[DFT-PBEsol] As1 Ga3 In1 Sb3 in #156: atomic volume = 28.5 Å3/atom
[DFT-PBEsol] Co1 Ni1 Ru1 in #107: atomic volume = 11.3 Å3/atom
[DFT-PBE] ordered Sc0.5Al0.5N in #141: total energy with respect to the R-3m structure = 40.34 meV per atom
[MEAM (force field)] B1 TiC, at a pressure of 7.5 GPa (remark: without LO-TO splitting): highest phonon wavenumber at q = 0 (without LO–TO splitting) = 688 1/cm
[DFT-PBEsol] GePbCSn in P3m1: atomic volume = 22.1 Å3/atom
[DFT-PBE] In1 N5 Y4 in #166 (remark: doubtful: it includes the strain energy of another functional's geometry): formation energy per atom = -1.32 eV atom⁻¹
[optB88-vdW] Hf2 La1 Na1 O6 in #123 (remark: doubtful): orientationally averaged effective hole mass (harmonic average) = 1.633 m₀
[DFT-r2SCAN] Sb, two-dimensional (2D) nanosheet (remark: doubtful: it relaxed to a cell whose proportions differ from the given one's by over 8%): electron affinity χ = 3.69 eV
[DFT-PBE] Bi1 Ge1 Sb3 Te7 in #156 (remark: doubtful: it includes the strain energy of another functional's geometry): formation energy per atom = -0.14 eV atom⁻¹
[DFT (LDA)] Hg1 Mg1 Se1 Te1 in #25 (remark: without LO-TO splitting): highest phonon wavenumber at q = 0 (without LO–TO splitting) = 285 1/cm
[PET-MAD-S 1.6+D3(BJ) (machine-learned potential)] Ga1 In3 S2 Se2 in #156: G_VRH = 17.21 GPa, VRH Young's modulus = 43.75 GPa, elastic modulus C11 = 78.81 GPa, elastic modulus C12 = 26.97 GPa, elastic modulus C13 = 12.98 GPa, elastic modulus C33 = 42.17 GPa
[DFT-r2SCAN] Pt2 Se6 Sn1, two-dimensional (2D) nanosheet: formation energy per atom = -0.45 eV atom⁻¹